Simulation summary

crystal, symmetry, theory, product of resistivity and electron mean free path along the least favourable axis [×10⁻¹⁶ Ω m²]
CaIr4B4, P42/n, r2SCAN, 40.5